Calculated properties

formula & symmetry & functional & γ_surf [J/m2] \\
\hline
orthorhombic Ca5Bi6O8Cl12(013) surface & Immm, orthorhombic & DFT-r2SCAN & 0.58 \\
orthorhombic K3In3Bi2(111) surface & Cmcm, orthorhombic & DFT-r2SCAN & 0.20 \\